Simulation summary

TeO2 (No. 46), (010) facet, O termination above TeO2
functional: r²SCAN
surface formation energy: 0.4 J m⁻²

SrCa3Cu (P21/m), (001) surface, ending in Sr over Ca
functional: r²SCAN
surface formation energy: 0.4 J m⁻²